Calculated properties

formula  symmetry  method  reflectivity (450 nm) [%]  reflectivity (550 nm) [%]  reflectivity (633 nm) [%]  reflectivity (650 nm) [%]
NaLaCo4P4  P4/mmm  DFT-r2SCAN  45  48  48  48
cubic Al20V2Lu  Fd-3m  DFT-r2SCAN  65  67  69  69
monoclinic GaIn2La2  C2/m  DFT-r2SCAN  49  49  49  49
YPd5Al7  Imm2  DFT-r2SCAN  46  55  60  61
Ca4Y3S8  C2/m  DFT-r2SCAN  17  14  11  11
tetragonal Al2Pt9Pd  P4/mmm  DFT-r2SCAN  62  65  65  65
ZrAgInSn  Pmmm  DFT-r2SCAN  54  55  56  56
La2ScZrP4  P2/m  DFT-r2SCAN  39  39  38  37
tetragonal GaAu6Mg2  P42/mnm  DFT-r2SCAN  69  77  81  81
Sc3Pt2Zn  P-3m1  DFT-r2SCAN  26  43  55  57
LiNi2Sn  Fm-3m  DFT-r2SCAN  36  47  54  55
hexagonal CoTi3Hf3As2  P-62m  DFT-r2SCAN  43  46  54  54